Calculated properties

With rev-vdW-DF2, we obtain for an ordered monolayer of the alcohol C8H18O (R-OH → RO* + H*, R = octyl, H* on a surface anion) on bare β-Ga2O3(010) (remark: not checked against measurements; the uncoated surface has a lower, rebuilt form; a small difference, which magnifies errors; at one density or more, includes a rearrangement of the surface) a reaction energy per added molecule (on going from 1.46 to 2.91 per nm², negative if favourable) of -1.9 eV and a reaction energy per added molecule (on going from 2.91 to 4.37 per nm², negative if favourable) of -2.1 eV.

Calculations on a free-standing (001) film of 6 cation layers cut from monoclinic (P21/c) ZrO2 (2×1 cell, bare, doped with 2 Dy for Zr and 1 O vacancy per 54 Å² cell, dopants in the middle layers) with PBEsol on r2SCAN+rVV10 geometries (remark: not checked against measurements; includes the doped film's leaving its phase) yield a solution energy (taking up bixbyite Dy2O3 and giving off monoclinic ZrO2) of 0.124 eV per Dy and a magnitude of the change on doping in the vacuum-level step of 0.04 eV.

Calculations on monolayer WS2 on a polar monolayer of α-In2Se3-type Al2Se3 (2×2 on √3×√3 cells, rotated by 30°, the polar layer strained to fit, the polar layer's dipole away from WS2, which lies on its sixfold side) with rev-vdW-DF2 (remark: not checked against measurements; sensitive to the choice of valence shells) yield an interlayer binding energy of 16.66 meV/Å² and an interlayer spacing between the facing atomic planes of 3.400 Å.

With r²SCAN, we obtain for a Zn atom (neighbours O at 1.95, 1.98 and 2.03 Å; H at 1.63 Å; nearest metal Zn at 3.07 Å; 1.63 Å from the defect) at an O vacancy holding one H (charge -1; as H on metal; the missing O was bonded to 1 Ga and 3 Zn; nearest metals Zn at 1.8 Å, Zn at 1.9 Å, Ga at 2.3 Å, Zn at 2.4 Å and Zn at 3.3 Å) in amorphous Ga-Zn-O with Ga:Zn = 1:2 (remark: such values missed their lab check; a learned potential made the glass; metals trap two of the electrons, and in HSE06 such forms are almost never as stable as charge +1; includes a lasting rearrangement of the glass; the sign means little, as η is near 1) a quadrupole coupling C_Q of ⁶⁷Zn of 15.5 MHz and a field-gradient asymmetry η of 0.92.

With r²SCAN, we obtain for an In atom (bonded to 6 O; to 5 O without the defect; 3.89 Å from the defect) at an O vacancy holding two H (charge +2; as one H on metal and a hydroxyl; the missing O was bonded to 2 In and 2 Zn; nearest metals In at 1.9 Å, Zn at 2.1 Å, Zn at 2.2 Å, In at 2.6 Å and Zn at 3.7 Å) in amorphous indium gallium zinc oxide with an atomic ratio of In:Ga:Zn = 5:1:3 (remark: such values missed their lab check, which had only other elements; a learned potential made the glass) a quadrupole coupling C_Q of ¹¹⁵In of 346 MHz and a field-gradient asymmetry η of 0.81.

With r2SCAN+rVV10, we obtain for the band of the bend of OH bonded to Si (mixed with the antisymmetric Si-O stretch of OH bonded to Si; 6 modes per cell) at the reacting site before the step O-H* + HfCl4 → O-HfCl3* + HCl on α-quartz SiO2(0001) with 9.7 geminal silanols per nm² (1.4 nm² cell) (remark: such values missed their lab check in r2SCAN+rVV10) a harmonic wavenumber (intensity-weighted mean) of 1040 cm-1 and a harmonic wavenumber with D in place of H of 782 cm-1.

Calculations on the reaction H2* → 2 H* on Si-terminated PtSi(011) (axes b < a < c) precovered with 11.4 F per nm² (1.58 nm² cell) with RPBE//rev-vdW-DF2 (remark: the layer has a lower arrangement that the search missed; the surface itself rearranges; counts from the reactant's rearranged layer; the search may have missed a lower arrangement of the layer; may include a further rebuilding of the surface; the layer is metastable) yield an energy of the transition state relative to the gas-phase reactant of 1.74 eV.

With binary-encounter-Bethe (BEB) theory on G0W0 levels//ωB97X-D3(BJ), we obtain for gaseous Ga(OH2) (name: aquagallium) (remark: not checked against measurements) a total electron-impact ionization cross section at 50 eV of 7.27 Å², a total electron-impact ionization cross section at 70 eV of 7.27 Å², a total electron-impact ionization cross section at 100 eV of 6.87 Å², a total electron-impact ionization cross section at 200 eV of 5.47 Å², a total electron-impact ionization cross section at 500 eV of 3.40 Å² and a total electron-impact ionization cross section at 1000 eV of 2.16 Å².

With HSE06//r2SCAN+rVV10, we obtain for the removal of one surface atom as H2O(g) on initially bare α-MoO3(010), after adsorbing 3.1 HBr per nm² (1.29 nm² cell) (remark: not checked against measurements; a rebuilt layer, which a real surface needn't reach; an upper bound; the slab may be too thin) a removal energy (at the easiest site found, with any ligands taken from the surface) of 0.99 eV.

Calculations on the C_{O}–N_{O} center in monoclinic ZrO2 [No. 14] (charge 0, spin 1/2, on the O site with 4 Zr at a mean 2.21 Å and the O site with 3 Zr at a mean 2.09 Å, about C1 symmetry, nucleus: Zr with 5 O at 2.03 to 2.46 Å, 1 C at 2.13 Å and 1 N at 2.15 Å, 2.15 Å from the atom with the most spin) with DD-PBE0 on HSE06 geometries (remark: this charge is never the stable one; the isotropic part is numerically unsure by about 3 MHz; the isotropic part lacks core polarization) yield an isotropic ⁹¹Zr hyperfine coupling a of 10.2 MHz.

Calculations on the band of the O-H stretch of hydrogen-bonded OH bonded to Al and In (one mode per cell) at the reacting site before the step O-AlCl2* + H2O → O-AlCl(OH)* + HCl (earlier: AlCl3 monomer binds at O-H and loses Cl as HCl) on a-InGaZnO4 (6.9 OH/nm²) (slab model with a cell area of 1.2 nm²) with r2SCAN+rVV10 (remark: such values missed their lab check in r2SCAN+rVV10; one small patch, and a learned potential made the glass) yield a harmonic wavenumber of 3057 cm-1 and a harmonic wavenumber with D in place of H of 2230 cm-1.

With r²SCAN, we obtain for an O atom (bonded to 1 In, 1 Ga and 2 Zn at 1.88 to 2.23 Å) in amorphous In-Ga-Zn oxide (In:Ga:Zn = 2:1:3) (defect-free, quenched sample 4) (remark: such values missed their lab check; a learned potential made the glass) a quadrupole coupling C_Q of ¹⁷O of 2.71 MHz and a field-gradient asymmetry η of 0.18.

With r2SCAN+rVV10 with HSE06 band edges, we obtain for Ru_{Al} in ordered AlSb0.75As0.25 [No. 215] (atomically ordered alloy, growth limit most favourable to defect formation, ruthenium and aluminum chemical potentials of -1.3 and -0.48 eV, respectively, measured from the elements) (remark: the defect may not keep this charge in a larger cell; not checked against measurements) a formation energy with Fermi level at valence band top (charge +2) of 3.33 eV.

With rev-vdW-DF2, we obtain for an ordered monolayer of the carboxylic acid C7H5F9O2 (R-COOH → RCOO* + H*, R = 1H,1H,2H,2H-perfluorohexyl, H* on a surface anion) on bare monoclinic WO3(001) substrate (1-molecule cell, 1.84 molecules/nm²) (remark: this kind of calculation missed its lab check; protons moved, so the layer isn't quite the equation's product) a monolayer thickness (from the uncoated surface's top atom to the molecules', not counting H) of 5.1 Å.

With LAK on r2SCAN geometries, we obtain for InAlP2:Cd (P-4m2, 12.5% of Al sites, [Cd] = 1.4×10²¹ cm⁻³) (ordered alloy, neutral dopants in a periodic supercell, undoped r2SCAN lattice parameters, without SOC) (remark: not checked against measurements) a number of free holes per dopant of 1.

With HSE06, we obtain for the Be_{B}–V_{B} center in zincblende BN (most favourable atomic arrangement for each defect charge) (remark: the spin is unsure; not checked against measurements) a change in formation energy at a hydrostatic volume change of -1.5% (charge 0) of 176 meV, a change in formation energy at a hydrostatic volume change of +1.5% (charge 0) of -189 meV, a change in formation energy at -2% biaxial strain in the (001) plane in the most favourable orientation (charge 0) of 221 meV, a change in formation energy at +2% biaxial strain in the (001) plane in the most favourable orientation (charge 0) of -485 meV, a change in formation energy at -1% strain under uniaxial stress along [110] in the most favourable orientation (charge 0) of 26 meV and a change in formation energy at +1% strain under uniaxial stress along [110] in the most favourable orientation (charge 0) of -127 meV.

Calculations on the etch step *PH2 + *PH → *P + PH3(g) (PH3 forming from PH2 and a neighbouring PH; once the site has reacted with 3 HCl) on clean InP(110) surface (in-plane supercell area: 1.47 nm2) with HSE06-D3(BJ)//r2SCAN+rVV10 (remark: not checked against measurements; a better way to the gas may need less; a higher saddle may lie on the way; the initial surface may have a lower form; the reference surface relaxed to a lower form; the saddle covers only a later part of the step) yield an overall barrier (largest rise from any state to a later one, desorption included) of 1.61 eV.

Calculations on Mn_{Ti} in rutile TiO2 (charge -2, spin 5/2, about D2h symmetry, nucleus: O with 2 Ti at 1.86 to 1.87 Å and 1 Mn at 2.07 Å, 2.07 Å from the atom with the most spin, mean of 2 alike) with r2SCAN on HSE06 geometries (remark: in a test radical the isotropic part was over 25% off the all-electron value) yield an isotropic ¹⁷O hyperfine coupling a of -7.13 MHz and an axial ¹⁷O hyperfine coupling b (A∥ = a + 2b) of -0.18 MHz.

Calculations on the reaction Na-O + NH3 → Na-NH2 + H-O of one molecule with one Na-O bond in Na2Si2O5 (amorphous) (single 2.27 Å bond chosen for low ETS, 4 O around the attacked Na, 1 Si and 3 Na around the leaving O, whose other bonds make 88°, 120° and 139° with this one) with PBE0-D3(BJ) on r2SCAN+rVV10 geometries (remark: a learned potential made the glass; a higher saddle may lie on the way) yield a theoretical gap of the cell at Γ (at the transition state) of 4.96 eV.

Calculations on a single V adatom on one-layer MoTe2 with transition-state theory on r2SCAN+rVV10 (remark: this method missed its lab check on barriers; the program warned about an electronic state) yield a rate per path of hopping in the easiest direction (25 °C) of 30000 s⁻¹, a rate per path of hopping in the easiest direction (100 °C) of 1.6e+06 s⁻¹, a rate per path of hopping in the easiest direction (250 °C) of 1.5e+08 s⁻¹ and a rate per path of hopping in the easiest direction (400 °C) of 1.8e+09 s⁻¹.

Calculations on Ti_{i} in cubic Sc2O3 [No. 206] with DD-RSH-CAM (remark: a lower state may be missing; less sure for a partly filled d or f shell; the host's gap may be too wide; this method missed its lab check) yield a transition level above valence band (+4/+3) of 3.13 eV, a transition level below conduction band (+4/+3) of 4.15 eV, a transition level above valence band (+3/+2) of 3.97 eV, a transition level below conduction band (+3/+2) of 3.31 eV, a transition level above valence band (+2/+1) of 5.39 eV and a transition level below conduction band (+2/+1) of 1.89 eV.

With r²SCAN, we obtain for a self-supporting film (orientation (112), thickness 1.09 nm) of Nb1 P1 [No. 109] (10 atomic layers thick, different top and bottom surfaces, ordered adsorption of O (3.4 atoms/nm²) on the Nb-terminated top only, conduction along [1-10] at 300 K) (remark: not checked against measurements; for the clean film: magnetic here, unlike the bulk, perhaps spuriously; for the clean film: functionals differ widely on its moments) a ratio to the clean film's ballistic conductance (along the same crystal direction) of 0.807.

With DD-PBE0 on HSE06 geometries, we obtain for the Lu_{Hf}–Ti_{Hf} center in monoclinic HfO2 [No. 14] (charge +2, spin 3/2, about C1 symmetry, nucleus: Ti with 7 O at 1.83 to 2.21 Å, part of the defect, 2.12 Å from the atom with the most spin) (remark: transition-metal guests' couplings missed their lab check; much of the isotropic part may be the PAW potential's error; the orbital term is left out, and may be large) an isotropic ⁴⁷Ti hyperfine coupling a of 1.95 MHz.

With r2SCAN on r2SCAN+rVV10 geometries, we obtain for a surface O atom (bonded to 5 La; 3.3 Å below the adsorbate-free surface's top heavy atom) beside reacted HCOOH (split into CHO2 (on La) and H (on O)) on hydroxylated hexagonal La2O3(0001), with 10.0 OH per nm² (coverage 0.83 per nm²) (remark: one of several forms of this termination; the surface is metastable, as it has a lower form; other products may be lower) a Bader charge of O (ground state) of -1.41 e.

Calculations on HCOOH adsorbed on the Ru(10-15) surface with 1.8 preadsorbed acetylacetonate ligands per nm² (1.69 nm² cell, acac: acetylacetonate) with rev-vdW-DF2 yield a shortest bond from adsorbate O to surface Ru of 2.01 Å, a shortest bond from adsorbate C to surface Ru of 2.11 Å, a longest O-C bond length within the adsorbate of 1.44 Å, a C-H bond length within the adsorbate of 1.10 Å and a O-H bond length within the adsorbate of 0.99 Å.

Calculations on the ligand transfer F* + Zn(C2H5)2 → C2H5* + ZnF(C2H5), which hands C2H5 to a top Li atom (originally bonded to 5 F) on LiF (100) (in-plane supercell area: 1.18 nm2) with RPBE//r2SCAN+rVV10 (remark: not checked against measurements) yield an adsorption energy before reaction (negative if bound) of 0.41 eV and a reaction energy (from the separated reactants to the separated products) of 2.66 eV.

With PBEsol on r2SCAN+rVV10 geometries, we obtain for a RuAl(110)/Pca2_1-Hf0.5Zr0.5O2(001)/RuAl(110) heterostructure under short-circuit boundary conditions (8 cation planes, ordered alloy, CsCl-type RuAl matched to film, abrupt, single domain, P from cubic fluorite, N added at 1/2 per outermost cation at the top interface, polarized toward the top interface) (remark: not checked against measurements) a shift of the top interface's electron barrier from the stoichiometric interface's of -0.21 eV.

Calculations on substitutional zinc (Zn_Al) near the interface in an amorphous Al2O3-on-InGaZn4O7 stack, both layers amorphous (1.9 Å from interface 2 in a-Al2O3, coordinated by 5 O) with TASK (remark: one site in one model; involves a charge at which the stack's own anions bond to each other; not converged with the cell's size; the same calculation in HSE06 missed its lab check) yield an effective correlation energy U (charge 0) of 0.02 eV.

With rev-vdW-DF2, we obtain for the CH4 adsorbate on a C54-type TiSi2(111) slab with Si termination and 10.3 preadsorbed CH3 per nm² (periodic surface cell of 1.36 square nanometres) (remark: the surface itself rearranges; the layer rearranges into a lower form than its reference; the layer has a lower arrangement that the search missed; may include a further rebuilding of the surface) a net Bader charge on the adsorbate of -0.01 e, a work function change on adsorption of -0.02 eV and a highest harmonic wavenumber of the adsorbate of 3059 cm-1.

Calculations on a Zn atom (bonded to 3 O; to 4 O without the defect; 3.92 Å from the defect) at an O vacancy (charge +2; the missing O was bonded to 2 Ga and 1 Zn; nearest metals Zn at 2.1 Å, Ga at 2.1 Å, Ga at 2.5 Å, Ga at 3.1 Å and Ga at 3.7 Å) in amorphous Ga-Zn oxide (Ga:Zn = 1:1) with r²SCAN (remark: not checked against measurements; a learned potential made the glass; includes a lasting rearrangement of the glass; without the cell's charged background, about 0.2 eV higher per unit of positive charge; with the core hole its sign may differ) yield an initial-state Zn 1s binding-energy shift (relative to its element's mean in the defect-free film) of -0.21 eV and an initial-state Zn 1s binding-energy shift (relative to the same atom without the defect) of -0.10 eV.

With r2SCAN-D4/SMD//B3LYP-D4, we obtain for Si–C bond breaking by OH⁻ ions in aqueous solution for Si(OH)3–C6H5, a cluster model of an unexposed or plasma-treated low-k dielectric film (extra explicit waters: 3, etchant: 1 M, mechanism: associative) (remark: this method missed its lab check; the change with temperature is unreliable; B3LYP-D4 and ωB97M-V disagree, so the saddle may be misplaced) a log10 of the Eyring rate per bond in s⁻¹ (80 °C, 1 mol/L of etchant) of -5.0.

With ωB97M-V//ωB97X-D3(BJ) (ωB97X-V for some structures), we obtain for the pre-reaction complex of the gas-phase ligand exchange WOF4 + Al(CH3)2Cl → WOClF3 + Al(CH3)2F (multiplicity = 1) (remark: not checked against measurements) an enthalpy at 298 K relative to the separated reactants of -70.1 kJ/mol.